SrAg2Al (Cmcm) by r²SCAN -> density 5.769 g/cm³, mean distance to the nearest neighbour 2.794 Å, lattice constant a 4.351 Å, lattice constant b 11.66 Å, lattice constant c 7.496 Å, mean distance from Sr to its 19 nearest neighbours 3.719 Å